First-principles data

[DFT (r2SCAN)] η-Ti3Cu3O, Ti-site Bi, on 1 of 12 sublattice sites: ΔE_sub = 2.27 eV
[r2SCAN+D3(BJ)-ATM] corundum-type Ti2O3 (R-3c), V substituting for Ti, 1 in 16 (remark: doubtful: it includes the strain energy of another functional's geometry): ΔE_sub = 1.00 eV